Computed values

Fe3RuGa2 (space group No. 1) / PBEsol (remark: doubtful: it relaxed to a cell whose proportions differ from the given one's by over 8%) / V/N: 12.4 A^3/atom